Calculated properties

We ran r²SCAN+D3(BJ) on ordered Ta$_{0.5}$Nb$_{0.5}$S$_2$ (P2/m) (remark: doubtful: the result may have an error that comes from the set-up or the analysis) and found that its reflectivity R(λ = 589 nm) is 32.12 %, its n at 589 nm is 1.579 and its absorption index k at 589 nm is 1.629.
When ordered In$_{0.4}$Al$_{0.6}$N (C2/m) (-1% biaxial strain in the (001) plane) is calculated with DFT-r2SCAN, the mean atomic volume is 10 Å³/atom.
We ran DFT (LDA) on Ti2SiPTe2 (#115) and found that its formation enthalpy is -0.8 eV per atom.
When barium hafnium sulfide (R$\bar{3}$) is calculated with DFT-HSE06, the calculated band gap is 3.5 eV.